According to rev-vdW-DF2, the reaction Mo(PF3)6(g) + 18 chd(g) → Mo(s) + 18 C6H6(g) + 6 PH3(g) + 18 HF(g) (chd: 1,3-cyclohexadiene) (remark: this method missed its lab check, putting depositions too far uphill) has an electronic contribution to the reaction energy of 8.06 eV, a reaction free energy at 200 °C with each gas at 1 bar of -9.55 eV, a reaction free energy at 300 °C with each gas at 1 bar of -12.71 eV and a reaction free energy at 400 °C with each gas at 1 bar of -15.90 eV. At the RPBE//rev-vdW-DF2 level, the reaction Sc(Me-amd)3(g) + 3/2 [AlI3]2(g) + 3 H2(g) → Al3Sc(s) + 3 CH3CHNCH3(g) + 3 HCN(g) + 9 HI(g) (Me-amd: N,N'-dimethylacetamidinate) (remark: this method missed its lab check, putting depositions too far uphill) shows an electronic contribution to the reaction energy of 15.36 eV, a reaction free energy at 200 °C with each gas at 1 bar of 7.61 eV, a reaction free energy at 300 °C with each gas at 1 bar of 6.21 eV and a reaction free energy at 400 °C with each gas at 1 bar of 4.83 eV. According to rev-vdW-DF2, the reaction Ru(dmpd)2(g) + 14 NH3(g) → Ru(s) + 14 HCN(g) + 25 H2(g) (dmpd: 2,4-dimethylpentadienyl) (remark: this method missed its lab check, putting depositions too far uphill) has an electronic contribution to the reaction energy of 30.91 eV, a reaction free energy at 200 °C with each gas at 1 bar of 9.79 eV, a reaction free energy at 300 °C with each gas at 1 bar of 6.58 eV and a reaction free energy at 400 °C with each gas at 1 bar of 3.31 eV. According to r2SCAN+rVV10//rev-vdW-DF2, the reaction 2 Ni(iPr-dad)2(g) + SiCl4(g) + 2 H2(g) → Ni2Si(s) + 4 iPr-dad(g) + 4 HCl(g) (iPr-dad: 1,4-diisopropyl-1,4-diazabutadiene) (remark: this method missed its lab check, putting depositions too far uphill) has an electronic contribution to the reaction energy of 3.38 eV, a reaction free energy at 200 °C with each gas at 1 bar of 0.27 eV, a reaction free energy at 300 °C with each gas at 1 bar of -0.35 eV and a reaction free energy at 400 °C with each gas at 1 bar of -0.96 eV. According to r2SCAN+rVV10//rev-vdW-DF2, the reaction Co(CO)3(NO)(g) + Al(CH3)3(g) → CoAl(s) + HCN(g) + 4 CO(g) + 2 H2(g) + CH4(g) (remark: this method missed its lab check, putting depositions too far uphill) has an electronic contribution to the reaction energy of 2.56 eV, a reaction free energy at 200 °C with each gas at 1 bar of -1.50 eV, a reaction free energy at 300 °C with each gas at 1 bar of -2.23 eV and a reaction free energy at 400 °C with each gas at 1 bar of -2.95 eV. At the optB88-vdW//rev-vdW-DF2 level, the reaction Co(tmeda)Cl2(g) + H2(g) → Co(s) + tmeda(g) + 2 HCl(g) (tmeda: tetramethylethylenediamine) (remark: this method missed its lab check, putting depositions too far uphill) shows an electronic contribution to the reaction energy of 0.89 eV, a reaction free energy at 200 °C with each gas at 1 bar of 0.10 eV, a reaction free energy at 300 °C with each gas at 1 bar of -0.04 eV and a reaction free energy at 400 °C with each gas at 1 bar of -0.18 eV. According to optB88-vdW//rev-vdW-DF2, the reaction Ni(CO)4(g) + 4 SiH3Cl(g) → NiSi2(s) + 2 SiCl2(g) + 4 CO(g) + 6 H2(g) (remark: this method missed its lab check, putting depositions too far uphill) has an electronic contribution to the reaction energy of 4.28 eV, a reaction free energy at 200 °C with each gas at 1 bar of -0.31 eV, a reaction free energy at 300 °C with each gas at 1 bar of -1.17 eV and a reaction free energy at 400 °C with each gas at 1 bar of -2.03 eV. At the optB88-vdW//rev-vdW-DF2 level, the reaction MoO2Cl2(g) + 3 SiH3CH3(g) → MoSi2(s) + SiCl2(g) + 2 CO(g) + 15/2 H2(g) + CH3(g) (remark: this method missed its lab check, putting depositions too far uphill) shows an electronic contribution to the reaction energy of 6.16 eV, a reaction free energy at 200 °C with each gas at 1 bar of 0.97 eV, a reaction free energy at 300 °C with each gas at 1 bar of 0.08 eV and a reaction free energy at 400 °C with each gas at 1 bar of -0.82 eV. According to r2SCAN+rVV10//rev-vdW-DF2, the reaction IrCl(CO)3(g) + Al(CH3)3(g) + 1/2 H2(g) → Ir(s) + Al(CH3)2Cl(g) + 3 CO(g) + CH4(g) (remark: this method missed its lab check, putting depositions too far uphill) has an electronic contribution to the reaction energy of 0.07 eV, a reaction free energy at 200 °C with each gas at 1 bar of -1.56 eV, a reaction free energy at 300 °C with each gas at 1 bar of -1.88 eV and a reaction free energy at 400 °C with each gas at 1 bar of -2.20 eV. At the RPBE//rev-vdW-DF2 level, the reaction Co(iPr-amd)2(g) + 2 SiH4(g) → CoSi2(s) + 2 CH3CCH(g) + 4 CH3CN(g) + C2H4(g) + 9 H2(g) (iPr-amd: N,N'-diisopropylacetamidinate) (remark: this method missed its lab check, putting depositions too far uphill) shows an electronic contribution to the reaction energy of 6.62 eV, a reaction free energy at 200 °C with each gas at 1 bar of -4.15 eV, a reaction free energy at 300 °C with each gas at 1 bar of -6.02 eV and a reaction free energy at 400 °C with each gas at 1 bar of -7.91 eV. At the optB88-vdW//rev-vdW-DF2 level, the reaction Rh(EtCp)(cod)(g) + 15/2 N2H4(g) → Rh(s) + 15 HCN(g) + 18 H2(g) (cod: 1,5-cyclooctadiene) (remark: this method missed its lab check, putting depositions too far uphill) shows an electronic contribution to the reaction energy of 17.34 eV, a reaction free energy at 200 °C with each gas at 1 bar of -4.25 eV, a reaction free energy at 300 °C with each gas at 1 bar of -7.72 eV and a reaction free energy at 400 °C with each gas at 1 bar of -11.25 eV. According to r2SCAN+rVV10//rev-vdW-DF2, the reaction Al(C2H5)3(g) → 1/4 Al4C3(s) + 3/2 C(s) + 15/4 CH4(g) (remark: this method missed its lab check, putting depositions too far uphill) has an electronic contribution to the reaction energy of -2.67 eV, a reaction free energy at 200 °C with each gas at 1 bar of -4.17 eV, a reaction free energy at 300 °C with each gas at 1 bar of -4.44 eV and a reaction free energy at 400 °C with each gas at 1 bar of -4.70 eV.